Formula	Space group	System	Theory	Atomic volume [Å^3/atom]
Ga3PAs2	Imm2	-	GGA-PBEsol	21.8
Ag3Ni2In	P-6m2	+1% biaxial strain in the (0001) plane	SevenNet-l3i5 (machine-learned potential)	16.7